When the fifth transition state in the aqueous cleavage of the Si-N bond of SiF3-NHCH3 (a cluster model of SiCN) by H3PO4 (3 further explicit waters, etchant at 1 mol/L, associative path; at this point: Si-N breaks) is calculated with ωB97M-V/SMD//B3LYP-D4, the IAO partial charge of the central Si is 2.02 e and the q_IAO(leaving N) is -0.70 e. When the second intermediate in the aqueous cleavage of the Si-Si bond of Si(OH)3-SiH(SiH3)2 (a cluster model of silicon) by HF (3 further explicit waters, etchant at 1 mol/L, associative path; at this point: with the bond broken and a new group on the center) is calculated with ωB97M-V/SMD//B3LYP-D4, the IAO partial charge of the central Si is 2.00 e, the q_IAO(leaving Si) is -0.43 e and the Wiberg bond index of the newly formed Si–F bond is 0.62. We ran ωB97M-V/SMD//B3LYP-D4 on the second intermediate species formed when an aqueous HF₂⁻ ion breaks the silicon–germanium bond of the SiGe model compound Si(GeH₃)(OH)₂-GeH₃ (2 further explicit waters, etchant at 1 mol/L, associative path; at this point: with the bond broken and a new group on the center) and found that its IAO partial charge of the central Si is 1.61 e, its q_IAO(leaving Ge) is -0.35 e and its Wiberg bond index of the newly formed Si–F bond is 0.60. When the second intermediate in the aqueous cleavage of the Si-As bond of SiH2(OH)-AsH2 (a cluster model of arsenic-doped silicon) by F⁻ with NH4⁺ (3 further explicit waters, etchant at 1 mol/L, its parts already together, associative path; at this point: with the bond broken and a new group on the center) is calculated with ωB97M-V/SMD//B3LYP-D4, the IAO partial charge of the central Si is 1.43 e, the q_IAO(leaving As) is -0.60 e and the Wiberg bond index of the newly formed Si–F bond is 0.58.